First-principles data

crystal; symmetry; functional; calculated band gap [eV]
Ga13Sb8P5; I-4; HSE06; 1.26
Na4ScAs; I4/mmm, tetragonal; r2SCAN; 0.00
CuCdAuSiTe4; Pc, monoclinic; HSE06+D3; 1.16
Mg6NbO8; Cmme; HSE06; 1.47